Simulation summary

We ran r2SCAN on trigonal barium zirconium niobium oxide BaZrNb2O8(10-10) surface (#164) (5.1 Å film) and found that its ionization potential is 6.5 eV.
When tetragonal intermetallic Sc2CuGa2(100) surface (#127) (12.9 Å film) is calculated with HSE12s, the calculated band gap is 0.0 eV.
When hexagonal lutetium platinum arsenide LuPtAs (#194) is calculated with MS1, the density of states within about 0.4 eV of the Fermi level is 0.267 states/eV per atom.
We ran PET-OMAD-S (machine-learned potential) on Sc2Au3Ag (P4mm) and found that its shear modulus (Hill average) is 48.50 GPa, its Young's modulus (Hill average) is 128.3 GPa, its elastic constant C11 is 145.8 GPa, its elastic constant C12 is 117.0 GPa, its elastic constant C13 is 84.27 GPa and its elastic constant C33 is 227.3 GPa.
We ran HSE06 on hexagonal intermetallic MgYCu (#189) and found that its density of states within about 0.4 eV of the Fermi level is 0.697 states/eV per atom, its shear modulus (Hill average) is 19.81 GPa, its Young's modulus (Hill average) is 53.41 GPa, its elastic constant C11 is 81.36 GPa, its elastic constant C12 is 39.78 GPa and its elastic constant C13 is 53.58 GPa.
We ran HSE06 on a (001) film of tantalum molybdenum boride TaMoB (about 8 Å thick (on the ordered crystal's own axes), with W for the outermost Mo) and found that its calculated band gap is 0.0 eV.
We ran r2SCAN on a neutral missing Al atom (v(Al)) (site 2 of 5) in monoclinic Al5GaN5P (#8) (36-atom cell) and found that its largest shift of a host atom is 0.543 Å.
When tetragonal calcium cobalt antimonide CaCo2Sb2 (#139) is calculated with HSE06, the calculated band gap is 0.0 eV.
When rhombohedral copper antimonide Cu2Sb3(10-11) surface (#167) (14.0 Å film) is calculated with LDA, the density of states within about 0.2 eV of the Fermi level is 0.427 states/eV per atom.
When orthorhombic cadmium zinc sulfide Cd4ZnS5 (#44) is calculated with PET-OMAD-S (machine-learned potential), the shear modulus (Hill average) is 19.54 GPa, the Young's modulus (Hill average) is 53.09 GPa, the Poisson's ratio (Hill average) is 0.358, the longitudinal speed of sound in a polycrystal is 4.306 km/s, the transverse speed of sound in a polycrystal is 2.025 km/s and the elastic Debye temperature is 236.8 K.
We ran HSE06 on the (100) surface of Fr2SnI4 (I4/mmm) (15.3 Å film) and found that its mean distance to the nearest neighbour is 3.337 Å, its distance between the film's outermost nuclei is 12.65 Å and its shortest distance between two atoms is 2.973 Å.
When Ca2Au2PSb (P3m1) is calculated with PBEsol, the bulk modulus is 60 GPa.
When monoclinic intermetallic Fe2Co3Pt4(001) surface (#12) (22.5 Å film) is calculated with LDA, the calculated band gap is 0.0 eV.
We ran vdW-DF-cx on a substitutional Y impurity at the W site (Y(W)) in monoclinic magnesium tungstate (1 in 8) and found that its net spin moment of the cell is 3 μB and its largest spin moment on one atom is 0.732 μB.
We ran PBEsol on orthorhombic tungsten titanium vanadium oxide WTi2VO8 (#65) (remark: not the ground state) and found that its density of states within about 0.4 eV of the Fermi level is 0.493 states/eV per atom, its spin polarisation near the Fermi level is 40.69 % and its largest spin moment on one atom is 1.471 μB.
We ran PBEsol+DMFT on a substitutional Zr impurity at the Y site (Zr(Y)) in tetragonal yttrium copper oxide YCu2O4 (#88) (1 in 4) and found that its largest lasting moment of a d shell in the paramagnet is 0.487 μB and its largest instantaneous moment of a d shell is 0.886 μB.